First-principles data

r2SCAN+rVV10 gives initially bare tetragonal SrTiO3(001), TiO2-ended, after replacing 9.9 O per nm² by S (surface unit cell of 1.21 nm²) (remark: a rebuilt layer, which a real surface needn't reach; from a provisional projection) a mean S-Sr ICOHP (added S bonded to 3 Sr and 2 Ti, with at least one of those over 0.6 Å above it) of -0.81 eV, a mean S-Sr bond order ICOBI (added S bonded to 3 Sr and 2 Ti, with at least one of those over 0.6 Å above it) of 0.12, a mean S-Ti ICOHP (added S bonded to 3 Sr and 2 Ti, with at least one of those over 0.6 Å above it) of -2.83 eV and a mean S-Ti bond order ICOBI (added S bonded to 3 Sr and 2 Ti, with at least one of those over 0.6 Å above it) of 0.56.